BiSI in Pmmn by r²SCAN, on the structure from r²SCAN+D4 -> high-frequency dielectric constant calculated with r2SCAN 8.57
ThBaP₂ in R-3m, No. 166 by r²SCAN, on the structure from HSE06 -> high-frequency dielectric constant calculated with r2SCAN 11.34
AgAuS in C2/m by r²SCAN, on the structure from PBEsol -> high-frequency dielectric constant calculated with r2SCAN 10.00
ZnTc₁₃Si₂₁P in P-1, No. 2 by r²SCAN, on the structure from r²SCAN -> high-frequency dielectric constant calculated with r2SCAN 21.56
Na5Li2P5O16 in Cc by r²SCAN, on the structure from r²SCAN+rVV10 -> high-frequency dielectric constant calculated with r2SCAN 2.24
OsSiS in Pmn2₁, No. 31 by r²SCAN, on the structure from PBEsol -> high-frequency dielectric constant calculated with r2SCAN 15.81
GeOs₂AsS₂ in Cm, No. 8 by r²SCAN, on the structure from r²SCAN -> high-frequency dielectric constant calculated with r2SCAN 17.67
ZrNF in P2₁/c, No. 14 by r²SCAN, on the structure from HSE06 -> high-frequency dielectric constant calculated with r2SCAN 5.56
CdAsP in I2₁2₁2₁, No. 24 by r²SCAN, on the structure from r²SCAN+rVV10 -> high-frequency dielectric constant calculated with r2SCAN 11.11
HgAlF4 in C2/m by r²SCAN, on the structure from HSE06 -> high-frequency dielectric constant calculated with r2SCAN 2.40
ThCaSbAs in R3m, No. 160 by r²SCAN, on the structure from HSE06 -> high-frequency dielectric constant calculated with r2SCAN 13.52